DFT results

compound & space group & case & theory & result \\
\hline
Hf$_{4}$SnGeSi$_{2}$O$_{16}$ & P-4m2, #115 & ε$_{biax}$ = +0.75% in the (001) plane & PET-OMat-S+D3(BJ) (machine-learned potential) & E$_{strained}$ − E$_{unstrained}$ 1.476 meV per atom; half-trace of the in-plane stress tensor (compression negative) 2.636 GPa \\
In$_{4}$PAs$_{3}$ & R3m, #160 & +1.2% uniaxial strain parallel to [11-20] & GFN1-xTB (tight binding) & E$_{strained}$ − E$_{unstrained}$ 0.572 meV per atom; axial stress under uniaxial loading (tensile positive) 0.558 GPa \\